First-principles data

With r2SCAN, against HSE06's band edges, we obtain for Cu in an interstitial position in bixbyite diindium trioxide in Ia-3 a deepest defect level measured from the nearest band edge of 1.22 eV.

With r2SCAN+rVV10, against HSE06's band edges, we obtain for Sb on Te's site in NiAs-type MgTe in P63/mmc a deepest defect level measured from the nearest band edge of 0.54 eV, an acceptor energy level EA measured from the top of the valence band of 0.54 eV, a classical capture barrier height in the configuration coordinate diagram of 0.20 eV and a peak position of the acceptor luminescence band of 0.57 eV.

With a hydrogen-like model (on r2SCAN+rVV10's band mass), we obtain for Bi replacing Pb in PbS (lead monosulfide) in Pnma (remark: a hydrogen-like estimate) a deepest defect level measured from the nearest band edge of 0.00 eV and a dopant donor ionisation energy from the conduction-band edge of 0.00 eV.

With r2SCAN+rVV10, against HSE06's band edges, we obtain for B on C's site in magnesite (MgCO3) in R-3c a deepest defect level measured from the nearest band edge of 2.60 eV and a dopant acceptor ionization energy EA − EV of 2.60 eV.